{"formula": "Sr2SnZrO6", "sg": "Pmm2", "xc": "DFT (PBEsol)", "d_max from Sn to its first coordination shell [Å]": 2.069}
{"formula": "orthorhombic HfSnO4", "sg": "Cmmm", "case": "(001)-plane biaxial strain: +3%", "xc": "DFT (PBEsol)", "d_max from Sn to its first coordination shell [Å]": 2.139, "strain perpendicular to the (001) plane [%]": -1.719}
{"formula": "orthorhombic ordered Sn0.25Ge0.75O2", "sg": "Cmmm", "case": "-1.5% axial strain in the [001] direction", "xc": "DFT (PBE)", "d_max from Sn to its first coordination shell [Å]": 2.087, "avg. transverse strain ε_T [%]": 0.566}
{"formula": "monoclinic ordered Sn0.5Ge2Si0.5N4", "sg": "C2/m", "case": "(010)-plane biaxial strain: +2.4%", "xc": "DFT (PBE)", "d_max from Sn to its first coordination shell [Å]": 2.144, "strain perpendicular to the (010) plane [%]": -0.919}
{"formula": "orthorhombic BaSnZr2O6", "sg": "Pmm2", "case": "(010)-plane biaxial strain: -2.4%", "xc": "DFT (PBE)", "d_max from Sn to its first coordination shell [Å]": 2.383, "strain perpendicular to the (010) plane [%]": 1.810}
{"formula": "orthorhombic CdZnSnO4", "sg": "Pmma", "xc": "DFT (PBE)", "d_max from Sn to its first coordination shell [Å]": 2.174}
{"formula": "orthorhombic ordered SnS0.5Se0.5", "sg": "Pmm2", "xc": "DFT (PBE)", "d_max from Sn to its first coordination shell [Å]": 3.249}
{"formula": "orthorhombic SnWO5", "sg": "Pmn2_1", "case": "(010)-plane biaxial strain: -1.5%", "xc": "r2SCAN meta-GGA", "d_max from Sn to its first coordination shell [Å]": 2.034, "strain perpendicular to the (010) plane [%]": 0.567}
{"formula": "orthorhombic Pt3Zn3Sn2", "sg": "Pmm2", "case": "(010)-plane biaxial strain: -2%", "xc": "DFT (PBEsol)", "d_max from Sn to its first coordination shell [Å]": 3.226, "strain perpendicular to the (010) plane [%]": 2.840}
{"formula": "orthorhombic Cu6GaSn", "sg": "Pmm2", "case": "(001)-plane biaxial strain: -0.8%", "xc": "DFT (PBEsol)", "d_max from Sn to its first coordination shell [Å]": 2.701, "strain perpendicular to the (001) plane [%]": 0.894}
{"formula": "monoclinic SnPtTe4", "sg": "P2/m", "case": "+2% axial strain in the [010] direction", "xc": "PBE+D3(BJ)", "d_max from Sn to its first coordination shell [Å]": 3.001, "avg. transverse strain ε_T [%]": -0.676}
{"formula": "Sn3GeSi2N8", "sg": "Pm", "case": "+1% biaxial strain in the (100) plane", "xc": "DFT (PBE)", "d_max from Sn to its first coordination shell [Å]": 2.141, "strain perpendicular to the (100) plane [%]": -0.912}
{"formula": "orthorhombic ordered Sn0.125Si0.375Ge0.5", "sg": "Pmm2", "case": "(001)-plane biaxial strain: -1%", "xc": "DFT (PBE)", "d_max from Sn to its first coordination shell [Å]": 2.633, "strain perpendicular to the (001) plane [%]": 0.745}
{"formula": "monoclinic SnSi2O6", "sg": "C2", "case": "-1.5% axial strain in the [100] direction", "xc": "DFT (PBE)", "d_max from Sn to its first coordination shell [Å]": 1.953, "avg. transverse strain ε_T [%]": 0.375}
{"formula": "orthorhombic SnO (tin monoxide)", "sg": "Pmn2_1", "case": "(010)-plane biaxial strain: -1%", "xc": "r²SCAN+rVV10", "d_max from Sn to its first coordination shell [Å]": 2.124, "strain perpendicular to the (010) plane [%]": 0.239}
{"formula": "monoclinic ordered Sn0.5Si0.5O2", "sg": "Pc", "case": "(001)-plane biaxial strain: -1%", "xc": "r2SCAN meta-GGA", "d_max from Sn to its first coordination shell [Å]": 2.202, "strain perpendicular to the (001) plane [%]": 0.412}